Calculated properties

Zn2Ga4Al (R-3m); r2SCAN meta-GGA; average QTAIM charge of Zn 0.03 e; average QTAIM charge of Ga -0.11 e; average QTAIM charge of Al 0.39 e
MgZr2Ga9 (P4/mmm); r2SCAN meta-GGA; magnitude of the Zr quadrupole coupling constant 0.859 MHz; highest ν_NQR(Zr) 0.258 MHz
Ca5Au10Cd2 (Cmce); r2SCAN meta-GGA; formation energy per atom -0.71 eV atom⁻¹
PaS2 (P-62m); r2SCAN meta-GGA; formation energy per atom -1.92 eV atom⁻¹
MnAuSe2 (R-3m); HSE06 hybrid DFT; computed energy band gap 0.00 eV
Ti3ZnAl2 (P4/mmm); r2SCAN meta-GGA; saturation magnetic polarisation J_s 0.23 T; spin polarization at E_F 16 %
NpCo2 (R3m); r2SCAN meta-GGA; density of electronic states at ε_F 1.23 per eV per atom
CaRu2Al10 (Cmcm); r2SCAN meta-GGA; optical dielectric constant (real part, 633 nm) 13; ε_2 at 633 nm 30
C14H8Cl3N3O5Pb (P-1); r2SCAN+rVV10; E_hull 399 meV atom⁻¹; cohesion energy 5.02 eV atom⁻¹; volumetric mass density 2.52 g/cc; formation energy with SOC -0.236 eV atom⁻¹
ScTi2PtN (I4/mcm); r2SCAN meta-GGA (remark: metallic, and in good metals electrons carry most of the heat); κ_el at room temperature from the Wiedemann–Franz relation 20 W/m·K; bulk/shear modulus ratio 1.89; longitudinal speed of sound 6.33 km s⁻¹; S-wave velocity V_S 3.53 km s⁻¹; average sound velocity 3.93 km s⁻¹; T_Debye 480 K; κ_ph,min 1.3 W/m·K
Ni8N (Fm-3m); r2SCAN meta-GGA; Ni 3d contribution to N(E_F) in states per eV per Ni atom 1.21; N 2p contribution to N(E_F) in states per eV per N atom 0.37
HfNbSi (P4/nmm); r2SCAN meta-GGA; R(450 nm) 54 %; R(550 nm) 49 %; R(633 nm) 53 %; R(650 nm) 54 %
ZrTiSe (P4/nmm); r2SCAN meta-GGA; Zr 4d contribution to N(E_F) in states per eV per Zr atom 0.61; Ti 3d contribution to N(E_F) in states per eV per Ti atom 0.63; Se 4p contribution to N(E_F) in states per eV per Se atom 0.071
Ni3Pt (Imm2); r2SCAN meta-GGA; density of electronic states at ε_F 1.00 per eV per atom
Fe2AsS3 (Pm); r2SCAN meta-GGA; elastic stiffness C44 93.8 GPa; elastic stiffness C55 134 GPa; elastic stiffness C66 139 GPa; elastic stiffness C15 13.4 GPa; elastic stiffness C25 5.9 GPa; elastic stiffness C35 -1.1 GPa
Sr2Ir4SnAs3 (P-4m2); r2SCAN meta-GGA; formation energy per atom -0.59 eV atom⁻¹